Calculated properties

According to RPBE ΔSCF on r2SCAN+rVV10 geometries, a surface W atom (bonded to 10 W, and to B of the adsorbate; level with the adsorbate-free surface's top heavy atom) beside the adsorbed product of the step BH3 → BH2* + H* on bare W(110) (coverage 0.88 per nm²) (remark: its lab check passed, but had no case like this; the product may have lower forms) has a W 4f7/2 binding energy (referenced to the Fermi level, calibrated to one measured line) of 31.22 eV and an EB(W 4f7/2) − EB(substrate W 4f7/2) of -0.17 eV.
According to rev-vdW-DF2, a 3-atom In nanocluster on β-Si3N4(10-10) whose surface holds 4.5 NH2 and 4.5 NH per nm² (lowest form found, unreacted with the surface) (remark: the same calculation in r2SCAN+rVV10 missed its lab check; the flat form isn't level) has a cluster binding energy per atom vs. separated adatoms on the surface (positive = bound) of 0.62 eV and an average binding energy per atom of the supported cluster, free-atom reference (positive = bound) of 1.41 eV.
According to rev-vdW-DF2, Ru on B's site in free-standing monolayer h-BN (remark: such values missed their lab check) has a (+1/0) defect level above the top of the valence band of 0.06 eV, an ε(+1/0) − E_vac of -5.92 eV, a (0/-1) defect level above the top of the valence band of 3.18 eV and an ε(0/-1) − E_vac of -2.79 eV.
At the r2SCAN+rVV10//rev-vdW-DF2 level, the TiSi2(111) surface reaction SiH2I2* → SiH2I* + I* (C54 structure, Si-terminated slab, 15.4 at./nm² of preadsorbed F) (1.36 nm² cell) (remark: the same calculation in rev-vdW-DF2 missed its lab check on clean surfaces' barriers; the surface itself rearranges; the layer rearranges into a lower form than its reference; the layer has a lower arrangement that the search missed; counts from the reactant's rearranged layer; the top may be too high, as its layer is in a higher form than the reactant's; may include a further rebuilding of the surface) shows a reaction barrier measured from the adsorbed reactant of 2.69 eV.
According to DFT (r2SCAN), an O atom (bonded to 2 Ga and 1 Zn; 3.21 Å from the defect) at an O vacancy (charge +2; the missing O was bonded to 3 Ga; nearest metals Ga at 1.7 Å, Ga at 2.4 Å, Ga at 2.7 Å, Ga at 2.9 Å and Ga at 3.2 Å) in amorphous GaZnO_x (Ga/Zn = 5/1) (remark: such values missed their lab check; a learned potential made the glass) has an electric quadrupole coupling constant C_Q of the O-17 nucleus of 5.95 MHz and an electric field gradient asymmetry parameter of 0.15.
At the RPBE level, tetragonal TiAl (P4/mmm, No. 123) (L10 structure, in biaxial tension in (100), equal strains in the plane, free along its normal) (remark: not checked against measurements) shows a biaxial σ_ideal (true stress, first peak) of 8.56 GPa and a biaxial engineering strain at peak stress of 9.6 %.
At the binary-encounter-Bethe (BEB) theory on G0W0 levels//ωB97X-D3(BJ) level, gaseous Sb(vinyl)2 (name: divinylantimony) (remark: not checked against measurements) shows a Maxwell-averaged electron ionisation rate coefficient ⟨σv⟩ at Te = 2 eV of 9.9e-16 m³/s, a Maxwell-averaged electron ionisation rate coefficient ⟨σv⟩ at Te = 3 eV of 5.9e-15 m³/s, a Maxwell-averaged electron ionisation rate coefficient ⟨σv⟩ at Te = 5 eV of 3e-14 m³/s and a Maxwell-averaged electron ionisation rate coefficient ⟨σv⟩ at Te = 10 eV of 1.3e-13 m³/s.
At the LDA on PBEsol geometries level, H atoms randomly occupying interstitial sites in cubic Al3Sc (Pm-3m, No. 221) (5.8 per 100 lattice sites, begun on the site that a learned potential chose) (remark: the interstitials may not be on their most stable site) shows a ΔE per interstitial on starting from the DFT-chosen site rather than the original one of -0.05 eV.
At the HSE06 on r2SCAN geometries level, an In atom (bonded to 4 O and 1 H; to 5 O without the defect; 1.92 Å from the defect) at an O vacancy holding two H (charge +2; as one H on metal and a hydroxyl; the missing O was bonded to 2 In and 2 Zn; nearest metals In at 1.9 Å, Zn at 2.1 Å, Zn at 2.2 Å, Ga at 3.1 Å and In at 3.2 Å) in amorphous oxide with a metal composition of In:Ga:Zn = 1:1:4 (remark: such values missed their lab check, which had only other elements; a learned potential made the glass; the sign means little, as η is near 1) shows a C_Q(¹¹⁵In) of 201 MHz.
At the LAK with a full core hole on r2SCAN geometries level, an O atom (neighbours Ga at 1.93 Å (which has 4 O), Zn at 1.97 Å (4 O), In at 2.24 Å (5 O), In at 2.25 Å (4 O); 2.79 Å from the defect) at an O vacancy (charge 0; the missing O was bonded to 1 In and 2 Ga; nearest metals In at 1.1 Å, Ga at 1.5 Å, Ga at 3.2 Å, Ga at 3.3 Å and Ga at 3.4 Å) in amorphous In-Ga-Zn oxide (In:Ga:Zn = 1:4:1) (remark: such values missed their lab check; a learned potential made the glass; includes a lasting rearrangement of the glass) shows an E_onset(with defect) − E_onset(without defect) for the same atom's O K-edge absorption of -0.31 eV and an O K-edge XAS spectral centroid relative to that of the same atom in the absence of the defect of -0.21 eV.
According to r2SCAN on r2SCAN+rVV10 geometries, a Si atom (in C6H15O6Si; bonded to 3 O, and to O of the surface) of the adsorbed product of the step O-Si(OEt)3* + O3 → O-Si(OEt)2(OCHMe-OOOH)* (earlier: Si(OEt)4 binds at O-H and loses OEt as EtOH) on α-cristobalite SiO2(101) with 4.9 single silanols per nm² (coverage 0.61 per nm²) (remark: the product may have lower forms) has an initial-state Bader charge of Si (no core hole) of 3.21 e, an atoms-in-molecules (AIM) charge on Si with the core vacancy present and its charge counted of 3.45 e and a ΔN_Bader of the adsorbate (core-hole state minus ground state, overestimates charge transfer) of 0.22.
At the transition-state theory on r2SCAN+rVV10 level, the reaction Si-H + CH3OH → Si-OCH3 + H2 of one molecule with one Si-H bond in a-SiC:H (42 at.% H, Si40C44H60) (at one 1.49 Å bond picked for a low transition state, with the attacked Si bonded to 1 H and 3 C, and the leaving H to 1 Si) (remark: not checked against measurements; the glass is a bond-switching model; no tunnelling or back reaction) shows a log10 prefactor (s⁻¹, incl. ZPE term, 900 °C) of 12.2.
According to ωB97X-D3(BJ), gaseous CuCl(NCMe)⁻ (doublet, rearranged, anion of: (acetonitrile)chlorocopper) has a distance between Cu and Cl of 2.164 angstrom and a distance between Cu and N of 2.720 angstrom.
According to DFT-PBEsol, the band of the Al-O stretch of OH bonded to Al (mixed with the bend of OH bonded to Al; motion of the slab's own bonds; 4 modes per cell) at the reacting site before the step O-H* + MoO2Cl2 → O-MoO2Cl* + HCl on AlN(10-10) with all Al on-top sites singly occupied by OH and all N on-top sites by H (0.9 nm² cell) (remark: not checked against measurements; rough, from few k-points) has an in-plane IR intensity per cell (x + y) of 280 km/mol.
According to G0W0@ωB97X-D3(BJ)//ωB97X-D3(BJ), gaseous Mg(NMe2) (name: (dimethylamido)magnesium) (remark: not checked against measurements) has an IE of occupied level 1, numbered from the top with degenerate levels merged of 7.3 eV, an IE of occupied level 2, numbered from the top with degenerate levels merged of 7.4 eV, an IE of occupied level 3, numbered from the top with degenerate levels merged of 10.6 eV, an IE of occupied level 4, numbered from the top with degenerate levels merged of 10.9 eV, an IE of occupied level 5, numbered from the top with degenerate levels merged of 12.4 eV and an IE of occupied level 6, numbered from the top with degenerate levels merged of 13.2 eV.
According to PBEsol (partly with r2SCAN force constants) + T-matrix and Boltzmann transport, B incorporated on the Ga sublattice in rhombohedral ZnInGaO4 (R3m, No. 160) (ordered model, neutral, 1e20 defects/cm³) (remark: the same calculation in r2SCAN missed its lab check; the real, disordered material conducts heat much less well) has a mean phonon relaxation rate due to defect scattering at 1.5 THz of 2.6 ns⁻¹.